PBE+D3(BJ) run on NiPS3 in C2/m, two-dimensional crystal, 1L (remark: not the ground state) finished: cleavage energy Ecl = 0.38 J/m²
DFT (PBEsol) run on ordered Mg0.5Zn0.5Se in P3m1 finished: Debye temperature ΘD from the average sound velocity = 246.1 K